With DFT (PBEsol), we obtain for SrN6 (space group P21/m) (+0.5% uniaxial strain along [100]) a median photon energy of the optical transitions of 5.691 eV, an E_strained − E_unstrained of 0.023 meV atom⁻¹ and a longitudinal stress in uniaxial tension (+) or compression (−) of 0.331 GPa.

With rev-vdW-DF2, we obtain for Ca2H2O3 (space group P-3m1, No. 164) (+1.6% uniaxial strain along [11-20], other dimensions held) a median photon energy of the optical transitions of 9.386 eV, an E_strained − E_unstrained of 0.896 meV atom⁻¹ and a longitudinal stress in uniaxial tension (+) or compression (−) of 1.927 GPa.

Calculations on AsFeO6Sr2 (space group I4/m, No. 87) (spins ferromagnetic) with evGW@r²SCAN yield a median photon energy of the optical transitions of 12.10 eV.

With DFT (r2SCAN), we obtain for O2Se2Sr2Zr (space group I4/mmm, No. 139) (on the lattice of Sr2ZrO2S2) a median photon energy of the optical transitions of 6.532 eV.